Computed values

formula, symmetry, case, functional, remark, result
Sr₂TiPd₃As₄, No. 115, "neutral palladium on the titanium site (Pd_Ti), 40-atom cell", DFT (LDA), -, mean density of states in a window of roughly ±0.4 eV centred on EF 0.426 states/eV per atom
Mo₃Al₈, No. 12, -, DFT-HSE06, -, mean density of states in a window of roughly ±0.4 eV centred on EF 0.070 states/eV per atom
Pd3Al, I4/mcm, "Sn substituting for Al, 1 in 8", optB88-vdW, -, mean density of states in a window of roughly ±0.4 eV centred on EF 0.543 states/eV per atom
FeNiAs, P31m, "neutral As vacancy (next to 6 Fe and 3 Ni), 27-atom cell", DFT-HSE06, not the ground state, mean density of states in a window of roughly ±0.4 eV centred on EF 0.307 states/eV per atom; spin polarization near the Fermi level -0.22 %; net μ_spin per cell 27.63 μ_B; largest single-site spin moment (m_max) 3.323 μ_B
HfTaSnS6, P3m1, -, r2SCAN+D3(BJ), -, mean density of states in a window of roughly ±0.4 eV centred on EF 0.230 states/eV per atom
La₂PtPdP₂, No. 187, "phosphorus-site sulfur (S_P) (next to 3 Pd), 1 in 8", DFT-HSE06, -, mean density of states in a window of roughly ±0.4 eV centred on EF 0.349 states/eV per atom
NaLi3Po4Se4S4, C222, -, AM05, -, mean density of states in a window of roughly ±0.4 eV centred on EF 0.225 states/eV per atom
NbNi₂, No. 139, -, DFT-PBEsol, -, mean density of states in a window of roughly ±0.4 eV centred on EF 0.617 states/eV per atom
MgZnAl, P31m, "neutral Al-on-Zn antisite (next to 3 Al and 6 Mg), 27-atom cell", optB88-vdW, -, mean density of states in a window of roughly ±0.4 eV centred on EF 0.323 states/eV per atom
Y₃ZnAl₂, No. 123, "aluminum-site gallium (Ga_Al), 1 in 8", DFT-PBEsol, -, mean density of states in a window of roughly ±0.4 eV centred on EF 0.594 states/eV per atom
SrFe₂P₄, No. 139, "phosphorus-site arsenic (As_P), 1 in 16", r2SCAN+rVV10, -, mean density of states in a window of roughly ±0.4 eV centred on EF 0.526 states/eV per atom
anti-CdI2-type Ti₂O, -, -, WC, -, mean density of states in a window of roughly ±0.4 eV centred on EF 0.418 states/eV per atom